With ωB97M-V/SMD//B3LYP-D4, we obtain for the first transition state in the aqueous cleavage of the Si-O bond of SiH2(OSiH3)-OSiH3 (a cluster model of hydrogen silsesquioxane) by HF with H3O⁺ (3 further explicit waters, etchant at 1 mol/L, its parts already together, associative path; at this point: Si-F forms and 2 H transfers) a Wiberg bond index of the Si–O bond to the leaving group of 0.57, an IAO partial charge of the central Si of 1.34 e, a q_IAO(leaving O) of -1.00 e and a WBI of the forming Si–F bond of 0.24.
Calculations on the first transition state in the aqueous cleavage of the Si-O bond of SiF3-OB(OH)3⁻ (a cluster model of borosilicate glass) by H3PO4 (3 further explicit waters, etchant at 1 mol/L, associative path; at this point: Si-O forms) with ωB97M-V/SMD//B3LYP-D4 yield a Wiberg bond index of the Si–O bond to the leaving group of 0.80, an IAO partial charge of the central Si of 2.04 e, a q_IAO(leaving O) of -0.90 e and a WBI of the forming Si–O bond of 0.25.